PBE+D3(BJ) predicts that Cl4 I4 Sb1 V1 (Pmmm, No. 47) (shear strain of +1.5% between the [100] and [001] directions) has a net spin moment of 0.09 μ_B/atom. DFT-PBEsol gives Co1 Fe2 Ni1 (Fm3̄m, No. 225) (under 6 GPa) a net spin moment of 1.94 μ_B/atom. PBE+U gives FeTl2F8 (P21/c) a net spin moment of 0.44 μ_B/atom. PBE+U predicts that LiLa4NiO8 (Cmmm) has a net spin moment of 0.07 μ_B/atom.